Hf3Cu2AgS8 (space group R-3m) by MS-B86bl (remark: doubtful: it includes the strain energy of another functional's geometry) -> formation enthalpy -0.9 eV atom⁻¹
UNiGa (space group P-62m) by SevenNet-l3i5 (machine-learned potential) -> formation enthalpy -0.3 eV atom⁻¹
Ca3MgSi6 (space group Pm) by rSCAN (remark: doubtful: it includes the strain energy of another functional's geometry) -> formation enthalpy -0.1 eV atom⁻¹
K2MoOCl5 (space group I4mm) by DFT (PBEsol) -> formation enthalpy -1.6 eV atom⁻¹